DFT results

a free-standing (0001) film of 2 cation layers cut from wurtzite (P63mc) AlN, 2×2 cell, with 3 × (OH⁻ added on the positive face and H⁺ added on the negative face) per 33 Å² cell, faces named by its polarization as cut by HSE06 on r²SCAN+rVV10 geometries (remark: not checked against measurements; the film left that phase as it relaxed, and what it became depends on the search; the phase may yet survive in DFT; sensitive to the arrangement of H; the k-mesh can miss a band edge) → ionization potential of the positively poled surface 5.41 eV, IP (P⁻ surface) 4.81 eV, electron affinity (EA) on the face with positive polarisation charge 1.58 eV, electron affinity E_vac − E_C on the side with negative bound polarization charge 0.98 eV, theoretical band gap E_g (counting any surface states) 3.8 eV
freestanding (001)-oriented tetragonal HfO2 (P42/nmc) thin film with a thickness of 7 cation layers, Miller indices referred to a 3.6 × 3.6 × 5.2 Å cell, clean surface by HSE06 on r²SCAN+rVV10 geometries (remark: not checked against measurements; the k-mesh can miss a band edge) → E_vac − E_VBM averaged over both surfaces 8.41 eV, EA (average of both surfaces) 3.05 eV, theoretical band gap E_g (counting any surface states) 5.4 eV
substrate-free Hf0.5Zr0.5O2 film with a thickness of 6 cation layers, cut parallel to the (010) plane of the polar Pca21 crystal, polar axis along c, alternating Hf and Zr planes, 2 H2O adsorbed per 27 Å² surface cell on each side by r²SCAN+rVV10 (remark: not checked against measurements; sensitive to the arrangement of H; the k-mesh can miss a band edge) → E_vac − E_VBM averaged over both surfaces 7.03 eV, EA (average of both surfaces) 2.44 eV, theoretical band gap E_g (counting any surface states) 4.6 eV
unsupported (001) thin film of brookite-phase TiO2 with 3 cation layers, Miller indices referred to a 9.2 × 5.4 × 5.1 Å cell, clean surface by HSE06 on r²SCAN+rVV10 geometries (remark: this method missed its lab check; it may have no barrier to the lower form; only metastable; the k-mesh can miss a band edge) → mean bulk-based ionization potential (IP) of the top and bottom surfaces 8.20 eV
freestanding (101)-oriented tetragonal ZrO2 (P42/nmc) thin film with a thickness of 5 cation layers, indexed in a 3.6 × 3.6 × 5.2 Å basis, double-sided H2O adsorption, 2 per side per 45 Å² cell by one-shot HSE06 on r²SCAN+rVV10 orbitals and geometries (remark: not checked against measurements; sensitive to the arrangement of H; the k-mesh can miss a band edge) → E_vac − E_VBM averaged over both surfaces 7.69 eV, EA (average of both surfaces) 1.74 eV, theoretical band gap E_g (counting any surface states) 6.0 eV
6-cation-layer free-standing (10-10) slab of hexagonal wurtzite GaN (P63mc), 2×1 supercell, 1 NH3 adsorbed on each surface per 33 Å² cell by one-shot HSE06 on r²SCAN+rVV10 orbitals and geometries (remark: this method missed its lab check; sensitive to the arrangement of H; the k-mesh can miss a band edge) → mean bulk-based ionization potential (IP) of the top and bottom surfaces 5.94 eV
a free-standing (-201) film of 4 cation layers cut from θ (C2/m) Al2O3, indexed on a 11.8 × 2.9 × 5.6 Å cell, bare by HSE06 on r²SCAN+rVV10 geometries (remark: not checked against measurements; the film left that phase as it relaxed, and what it became depends on the search; the k-mesh can miss a band edge) → E_vac − E_VBM averaged over both surfaces 8.78 eV, EA (average of both surfaces) 2.69 eV, theoretical band gap E_g (counting any surface states) 6.1 eV
free-standing (-111) slab of monoclinic (P21/c) HfO2 with 6 cation layers, 2 substitutional Nd (Hf site, central layers) and 1 V_O per 44 Å² supercell, clean slab by one-shot HSE06 on r²SCAN+rVV10 orbitals and geometries (remark: not checked against measurements; the k-mesh can miss a band edge; 4f levels left out) → E_vac − E_VBM at the surface with the higher E_vac 7.58 eV, depth of the valence band maximum below the lower of the two surface vacuum levels 7.14 eV, E_EA on the high-vacuum-level side of the film 2.82 eV, electron affinity χ at the face with the lower vacuum level 2.38 eV, theoretical band gap E_g (counting any surface states) 4.8 eV
a free-standing (-111) film of 6 cation layers cut from monoclinic (P21/c) HfO2, bare, doped with 1 Al for Hf and 1 F for O per 44 Å² cell, dopants in the second cation layer by r²SCAN+rVV10 (remark: not checked against measurements; the k-mesh can miss a band edge) → ionization energy of the surface near the dopants 6.89 eV, ionisation potential of the surface furthest from the dopants 6.84 eV, depth of the conduction band minimum below the vacuum level of the face near the dopants 2.69 eV, electron affinity E_ea of the film face away from the dopants 2.65 eV, theoretical band gap E_g (counting any surface states) 4.2 eV
isolated slab of 6 cation layers cleaved from bulk rutile SnO2 (P42/mnm) along the (100) plane, in-plane lattice constants optimized, areas taken before relaxation, unpassivated by one-shot HSE06 on r²SCAN+rVV10 orbitals and geometries (remark: this method missed its lab check; the k-mesh can miss a band edge) → mean bulk-based ionization potential (IP) of the top and bottom surfaces 9.35 eV
β-Ga2O3(100) slab in vacuum (6 cation layers, bulk space group C2/m), indexed on a 12.2 × 3.0 × 5.8 Å cell, 2×1 cell, with 1 × (O added as a peroxide) on each face per 35 Å² cell by r²SCAN+rVV10 (remark: not checked against measurements; the k-mesh can miss a band edge) → E_vac − E_VBM averaged over both surfaces 6.98 eV, EA (average of both surfaces) 4.83 eV, theoretical band gap E_g (counting any surface states) 2.1 eV